With PBEsol, we obtain for the (10-10) surface of Sc4IrCu2Zn [R-3m] (5.3 Å film) a calculated band gap of 0.00 eV.
Calculations on YGeS [No. 139] with HSE06 yield a calculated band gap of 0.00 eV.
With DD-RSH-CAM, we obtain for Rb2PdBr2ClI [No. 38] a calculated band gap of 4.11 eV.
With r2SCAN+rVV10, we obtain for LuScC3N6 [No. 146] a calculated band gap of 3.57 eV.